First-principles data

## Ge(001)-(2×1):H surface, band of the symmetric Ge-H stretch of GeH2 bonded to two Ge (2 modes per cell) at the reacting site before the step H* + H* → H2(g) (with both atoms from the first of two neighbouring top atoms that aren't dimerised (GeH-H and GeH-H); each site atom also has an outer H), cell area 2.6 nm²
PBEsol results
average length of the stretching bonds: 1.549 Å

## non-crystalline In–Ga–Zn oxide with [In]:[Ga]:[Zn] = 3:1:1, O atom (bonded to 1 In, 1 Ga and 2 Zn; 2.99 Å from the defect) at an O vacancy holding two H (charge 0; as two H on metals; the missing O was bonded to 3 In; nearest metals In at 2.0 Å, In at 2.2 Å, In at 2.5 Å, Zn at 2.6 Å and In at 3.6 Å)
r2SCAN results
remark: such values missed their lab check; a learned potential made the glass
¹⁷O quadrupole coupling constant (C_Q): -3.28 MHz
η (EFG): 0.41

## beta-gallium sesquioxide, Li at an interstitial site, [defect] = 1×10²⁰ cm⁻³, q = +1, ignoring scattering from mobile carriers
r²SCAN + T-matrix and Boltzmann transport results
remark: this method missed its lab check on dopants that give free carriers; the defect's scattering is probably a little low; the longest shear waves are probably too slow
mean phonon-defect scattering rate τ⁻¹ at a frequency of 1 THz: 0.24 ns⁻¹

## pristine Cu(111), reaction [CH3O3S]* + Ru(tmm)(CO)3 → [CH3O3S]Ru(tmm)(CO)2* + CO (Ru(tmm)(CO)3 = tricarbonyl(trimethylenemethane)ruthenium) at a full inhibitor layer of methanesulfonic acid (bound by MeSO3H → CH3SO3* + ½ H2; 5.4 per nm²), less one molecule per cell,, 1.48 nm² supercell
r²SCAN+rVV10 results
remark: the reference layer relaxed to a lower form
Ru–O distance between the reacting atoms in the transition state: 2.72 Å
Ru–C distance between the reacting atoms in the transition state: 2.81 Å

## reaction Ir(MeCp)(cod)* → Ir(cod)* + (MeCp)* on Ir(111) precovered with 0.6 (MeCp) per nm², 1.61 nm² cell, cod: 1,5-cyclooctadiene
harmonic transition-state theory on optB88-vdW//rev-vdW-DF2 results
remark: the same calculation in rev-vdW-DF2 missed its lab check on clean surfaces' barriers; any barrier to entering the layer is left out; the saddle is mainly another motion than the bond's breaking; may be too fast, as any rise to the separated fragments isn't counted
log10 of the probability of reaction per impinging gas molecule at 300 °C, provided the layer does not block it: -1.8

## loss of one Cl atom from adsorbed AlHCl to the Al/Ni-terminated NiAl(110) surface, leaving AlH* and Cl*
harmonic transition-state theory on r²SCAN+rVV10//rev-vdW-DF2 results
remark: the same calculation in rev-vdW-DF2 missed its lab check on barriers; the saddle has no imaginary mode on a rigid slab
log10 of the forward rate constant in s⁻¹ at 200 °C: 5.0
log10 of the forward rate constant in s⁻¹ at 300 °C: 6.3
log10 of the forward rate constant in s⁻¹ at 400 °C: 7.2
log10 kb (s⁻¹ per site, unit coverages) at 300 °C: 12.0

## hydrogen-passivated silicon (110) surface outside the reaction site, reaction GeH3* + H* → GeH2* + H2(g) (elimination from an adsorbed fragment; the group's H leaves with the other site's H) at two bonded surface atoms (Si-GeH3 and Si-H), 1.25 nm² surface cell
r²SCAN+rVV10 results
transition-state interatomic distance of the H–H bond made in the reaction: 0.80 Å
TS bond length of the Ge–H bond that is cleaved: 2.26 Å
TS bond length of the Si–H bond that is cleaved: 2.32 Å
lower bound on the size of the imaginary frequency along the reaction coordinate at the TS: 178 cm-1

## CH2CHC(O)CHCCHC* dissociation to CHCHC(O)CHCCHC* + H* at the (0001) surface of ruthenium
optB88-vdW//rev-vdW-DF2 results
remark: not checked against measurements
energy change of the surface reaction, each species adsorbed on its own: -0.16 eV

## Ag4 cluster adsorbed on monolayer MoS2, unreacted with the surface
PBEsol results
remark: the same calculation in r2SCAN+rVV10 missed its lab check
energy of the heaped or upright form less the flat-lying form: -0.19 eV

## formation of [Ag(NH2OH)(H2O)3]⁺ from [Ag(H2O)5]⁺ and NH2OH in water with loss of 2 H2O, ligand, in any protonation state: hydroxylamine
r²SCAN-D4/SMD//B3LYP-D4 with no outer waters results
remark: the same calculation in ωB97M-V/SMD missed its lab check; the method's mean absolute error on like measurements is 8.8 log units; a structure keeps a stray imaginary mode
log10 of the stability constant at 25 °C: 5.7

## a regular O atom near the interface of amorphous SiO2 on amorphous InGaZnO4, 1.3 Å into the amorphous InGaZnO4 from interface 1, total charge +1, reaction: O-H → H on another O, sought towards the channel's middle
HSE06 + transition-state theory with a kT/h prefactor results
remark: one path at one site in one model; may include a change elsewhere in the stack; not checked against measurements
lg(kf/s⁻¹), ZPE-corrected, at 125 °C: 4.4
lg(kf/s⁻¹), ZPE-corrected, at 400 °C: 8.1
log10 kr (s⁻¹, ZPE-corrected, T = 125 °C): 7.1
log10 kr (s⁻¹, ZPE-corrected, T = 400 °C): 9.7

## amorphous HfO2 with 6.7 OH per nm², reaction O-H* + Hf(NMe2)4 → O-Hf(NMe2)3* + HNMe2 (Hf(NMe2)4 = tetrakis(dimethylamido)hafnium) at a full inhibitor layer of ethanethiol (bound by EtSH + OH* → C2H5S* + H2O; 3.3 per nm²), 1.19 nm² cell, gas at 10 Pa
transition-state theory on ωB97M-V//r²SCAN+rVV10 results
remark: not checked against measurements; from a constrained structure, not a true saddle; one patch of a glass that a learned potential made; with estimated vibrations
Arrhenius activation energy referenced to the adsorbed state at 250 °C: 1.03 eV
log10(k/s⁻¹) from the adsorbed state at 250 °C: 5.6
log10(k_rev/s⁻¹) at 250 °C: 4.5
log10 of the fraction of impinging molecules that react at 250 °C: -11.5

## the gas-phase dissociative electron attachment e⁻ + SH(OiPr) → S(OiPr)⁻ + H
r²SCAN-D4//ωB97X-D3(BJ) results
remark: not checked against measurements
thermochemical threshold Eth(0 K): 1.58 eV

## ordinary-density a-SiO2 constructed with a bond-switching algorithm, reaction Si-O + NH3 → Si-NH2 + H-O of one molecule with one Si-O bond, at one Si–O–Si linkage of 143°, 1.64 Å breaking bond selected for a low-energy final state, target Si bonded to 4 O, leaving O to 2 Si
r²SCAN+rVV10 results
remark: not checked against measurements; the glass is a bond-switching model
pre-reactive complex energy relative to the separated reactants (free molecule and empty glass): -0.44 eV

## isolated neutral Ne–Ru atom pair, lowest-lying state found, measured from the free-atom dissociation limit
scalar-relativistic LDA results
remark: not checked against measurements
interaction energy at a separation of 1.1 Å: 42.17 eV
interaction energy at a separation of 1.2 Å: 26.69 eV
interaction energy at a separation of 1.3 Å: 16.87 eV
interaction energy at a separation of 1.4 Å: 10.73 eV
interaction energy at a separation of 1.5 Å: 6.727 eV
interaction energy at a separation of 1.6 Å: 4.239 eV

## m-zirconium(IV) oxide, H at an interstitial site paired with a substitutional N impurity at the O site, charge state 0, at the O site coordinated by 3 Zr at 2.05–2.16 Å
r2SCAN results
remark: such values missed their lab check
initial-state O 1s core-level binding energy shift relative to the pristine crystal for an atom 2.4 Å from the defect center: -0.02 eV
initial-state O 1s core-level binding-energy shift relative to the perfect crystal (single atom 2.6 Å from the defect center, lower value of the 2 inequivalent sites at that distance): -0.10 eV
O 1s BE(defective) − BE(pristine), initial state only, single atom, higher-valued of 2 kinds of site at 2.6 Å from the defect centre: 0.00 eV
O 1s ΔBE (initial state, defective minus perfect crystal, 2-atom average at 2.7 Å from the defect center): -0.06 eV
initial-state O 1s core-level binding energy shift relative to the pristine crystal for an atom 2.9 Å from the defect center: -0.02 eV
initial-state O 1s core-level binding energy shift relative to the pristine crystal for an atom 3.0 Å from the defect center: 0.02 eV

## amorphous InGaZnO4 surface with OH at an areal density of 6.9 nm⁻², surface Ga atom (bonded to 5 O; 4.4 Å below the adsorbate-free surface's top heavy atom) beside intact adsorbed SiHCl3, areal coverage of 0.86 per square nanometer
r²SCAN on r²SCAN+rVV10 geometries results
remark: one small patch, and a learned potential made the glass; the surface is metastable, as it has a lower form; at best metastable, as a reacted form is lower; a bond of the surface opens
initial-state Bader charge of Ga (no core hole): 1.92 e
Bader charge on Ga in the core-hole state, including the charge of the hole: 2.31 e

## bare rutile TiO2(110), ordered monolayer of the thiol C8H18S (R-SH → RS* + H*, R = octyl, H* on a surface anion), 5.23 molecules per nm², 2 per cell
r²SCAN+rVV10 on rev-vdW-DF2 geometries results
remark: this kind of calculation missed its lab check; sensitive to the slab's thickness; such changes were mostly too negative; not every molecule is bonded to the surface; protons moved, so the layer isn't quite the equation's product
WF shift vs. uncoated substrate (flat-band vacuum-level step): -1.60 eV

## columbium (Im-3m, No. 229), substitutional Ta on the Nb site at the 1/2⟨111⟩ edge dislocation, b = 1/2⟨111⟩, ξ ∥ ⟨112⟩, (110) glide plane, defect repeated periodically every 8.0 Å along the line
r²SCAN on PBEsol geometries results
remark: this method missed its lab check in other metals; only the best place tried, as it's hardly bound or is repelled
binding energy to the dislocation (positive = attractive): -0.02 eV

## amorphous Al2O3 surface bearing 7.2 OH per square nanometre, etch step *Al + *OH + HCl(g) → *Al-Cl + H2O(g) (HCl turning OH into H2O), 1.11 nm² surface cell
rev-vdW-DF2//r²SCAN+rVV10 results
remark: not checked against measurements; one patch of a glass that a learned potential made; other bonds change too; the surface is metastable, as it has a lower form
pre-reaction adsorption energy, negative for a bound state: -0.44 eV

## amorphous In-Ga-Zn oxide (In:Ga:Zn = 1:2:1), O atom (neighbours Ga at 1.86 Å (which has 5 O), Zn at 1.91 Å (4 O), In at 2.06 Å (5 O); 2.53 Å from the defect) at an O vacancy (charge +2; the missing O was bonded to 1 In and 2 Ga; nearest metals In at 1.8 Å, Ga at 1.9 Å, Ga at 2.2 Å, Ga at 3.5 Å and Zn at 3.7 Å), 1 eV broadening, energy scale calibrated to ZnO's measured peak
r²SCAN with a full core hole results
remark: such values missed their lab check; a learned potential made the glass; includes a lasting rearrangement of the glass
energy position of peak 5 of 5 in the O K-edge X-ray absorption near-edge structure: 543.9 eV

## pristine Mo(110) compared with an amorphous Si3N4 surface carrying 4.3 NH2 and 4.3 NH groups per nm², initial uptake of MoCl5 after the inhibitor trimethylamine (100 Pa; a layer with a one-molecule gap in each cell wherever it stays), P_prec = 10 Pa
transition-state theory on optB88-vdW//r²SCAN+rVV10 (no better than guessing on published processes) results
remark: r2SCAN+rVV10 missed its lab check on sticking probabilities; first steps on ideal surfaces, not a film's selectivity; one patch of a glass that a learned potential made; the slab has a lower form; this approach missed its lab check on selectivity; uptake on Mo(110) may be too high; uptake on Si3N4 may be too high
log10[uptake rate on Mo(110) / uptake rate on Si3N4] at 250 °C: 0.0
log10[uptake rate on Mo(110) / uptake rate on Si3N4] at 400 °C: 0.0
log10[uptake rate on Mo(110) / uptake rate on Si3N4] at 550 °C: 0.4

## AlH(N(CH3)2)2 adsorbed on Al-terminated Al3Ta(110)
rev-vdW-DF2 results
Al–H bond length in the adsorbate: 1.76 Å

## Si–Si backbond cleavage by aqueous OH⁻ at SiH-Si in the H-terminated Si9 dimer cluster model of Si(100), with 3 extra explicit water molecules and 1 M etchant, via an associative route
LC-ωPBE-D3(BJ)/SMD//B3LYP-D4 results
remark: this method missed its lab check
ΔG of the product complex vs. separated reactants (25 °C): -51.6 kJ mol⁻¹